[LDA on PBEsol geometries] RuSi (Pm-3m), antisite disorder, long-range order parameter 0.91, where 1 is ordered and 0 random: Fermi-level DOS per atom = 0.24 states/(eV atom), E − E_perfect per atom = 0.129 eV per atom
[r²SCAN] Al3Sc (Pm-3m), free-standing 1.3 nm diameter [100] nanowire, 32 atoms per repeat, as Al24Sc8: Fermi-level DOS per atom = 0.301 states/(eV atom)
[r²SCAN] CoSi2 (Fm-3m), free-standing 1.74 nm thick (111) film, 17 atomic layers, both faces Si-terminated and cut 1.53 Å above the next Si layer: Fermi-level DOS per atom = 0.321 states/(eV atom)
[PBEsol + non-self-consistent spin-orbit coupling on rescaled r2SCAN geometries] tungsten silicide (WSi2) (I4/mmm), freestanding 0.78-nm-thick (001)-oriented thin film, 6 atomic layers, both faces Si-terminated and cut 1.29 Å above the next W layer: Fermi-level DOS per atom = 0.714 states/(eV atom)
[RPBE on rescaled r2SCAN geometries] niobium arsenide (NbAs) (I41md), freestanding 1.77-nm-thick (001)-oriented thin film, 12 atomic layers, unlike faces with the top one Nb-terminated, with 8.3 F atoms/nm² adsorbed in an ordered layer on the top face: N(E_F) per atom of the conductor = 0.372 states/(eV atom)
[LDA on PBEsol geometries] amorphous Ir80P20 (a-Ir80P20), melt-quenched (remark: a learned potential made the glass): DOS(E_F) = 0.82 states/(eV atom)
[RPBE on rescaled r2SCAN geometries] Os (P63/mmc), freestanding 0.71-nm-thick (10-10)-oriented thin film, 6 atomic layers, both faces Os-terminated and cut 0.79 Å above the next layer (remark: functionals differ widely on its moments): Fermi-level DOS per atom = 1.45 states/(eV atom)
[LDA on PBEsol geometries] Ir-Al compound IrAl (Pm-3m), Ir randomly substituted for Al, 2.8 per 100 lattice sites, or 6% of the Al sites (remark: a cell changed shape, which a film might not allow): Fermi-level DOS per atom = 0.27 states/(eV atom)
[PBEsol] Rh (Fm-3m), randomly distributed C interstitials, 12.0 per 100 lattice sites: Fermi-level DOS per atom = 1.4 states/(eV atom)
[RPBE on rescaled r2SCAN geometries] platinum silicide (PtSi) (Pnma), free-standing [001] nanowire (d = 0.62 nm), 12 atoms per repeat, as Pt6Si6 (remark: partly reconstructed from the ideal cut): smearing-broadened DOS(E_F) for an in-gap Fermi level = 0.146 states/(eV atom)
[LDA on PBEsol geometries] niobium silicide (NbSi2) (P6222), Nb randomly substituted for Si, 3.2 per 100 lattice sites, or 5% of the Si sites: Fermi-level DOS per atom = 0.41 states/(eV atom)
[PBEsol] amorphous Ti54B36N10 (a-Ti54B36N10), melt-quenched (remark: some light atoms bonded to each other; a learned potential made the glass): DOS(E_F) = 0.61 states/(eV atom)
[r2SCAN on PBEsol geometries] Ru (P63/mmc), P randomly substituted for Ru, 3.1 per 100 lattice sites: Fermi-level DOS per atom = 0.76 states/(eV atom)
[r2SCAN on PBEsol geometries] amorphous Ru80O20, melt-quenched (remark: a learned potential made the glass): DOS(E_F) = 0.82 states/(eV atom)
[PBEsol + non-self-consistent spin-orbit coupling on rescaled r2SCAN geometries] Mo (Im-3m), free-standing 1.37 nm thick (111) film, 15 atomic layers: Fermi-level DOS per atom = 0.758 states/(eV atom)
[PBEsol on rescaled r2SCAN geometries] Pt-Al compound PtAl (P213), freestanding 0.98-nm-thick (100)-oriented thin film, 8 atomic layers, both faces Al/Pt-terminated and cut 0.92 Å above the next Al/Pt layer: Fermi-level DOS per atom = 0.328 states/(eV atom)
[PBEsol] W2N (I41/amd), randomly placed Si atoms on W sites, 12.0 per 100 lattice sites, or 18% of the W sites (remark: many defects may have changed form on relaxing; not fully relaxed): Fermi-level DOS per atom = 0.41 states/(eV atom)
[RPBE on rescaled PBEsol geometries] Co-Al compound CoAl (Pm-3m), freestanding 0.71-nm-thick (100)-oriented thin film, 5 atomic layers, both faces Al-terminated: Fermi-level DOS per atom = 0.544 states/(eV atom)
[LDA on PBEsol geometries] nickel silicide (NiSi2) (Fm-3m), Ge randomly substituted for Si, 5.8 per 100 lattice sites, or 9% of the Si sites: Fermi-level DOS per atom = 0.32 states/(eV atom)
[PBEsol on rescaled r2SCAN geometries] Mo-Al compound Mo3Al (Pm-3n), free-standing [111] nanowire (d = 0.6 nm), 16 atoms per repeat, as Al4Mo12 (remark: functionals differ widely on its moments; its moments gain little, and may vanish with more k-points): Fermi-level DOS per atom = 0.837 states/(eV atom)
[PBEsol + non-self-consistent spin-orbit coupling on rescaled r2SCAN geometries] Ru-Al compound RuAl (Pm-3m), freestanding 3.01-nm-thick (111)-oriented thin film, 35 atomic layers, both faces Al-terminated: Fermi-level DOS per atom = 0.832 states/(eV atom)
[r²SCAN] titanium nitride (TiN) (Fm-3m), freestanding 0.75-nm-thick (110)-oriented thin film, 5 atomic layers: Fermi-level DOS per atom = 0.471 states/(eV atom)
[r2SCAN on PBEsol geometries] Cu-Al compound Cu3Al (Pmmn), randomly located aluminum vacancy defects (V_Al), 6.2 per 100 lattice sites, or 25% of the Al sites: Fermi-level DOS per atom = 0.29 states/(eV atom)
[r2SCAN on PBEsol geometries] molybdenum silicide (Mo3Si) (Pm-3n), randomly located molybdenum vacancy defects (V_Mo), 6.2 per 100 lattice sites, or 8% of the Mo sites: Fermi-level DOS per atom = 0.51 states/(eV atom)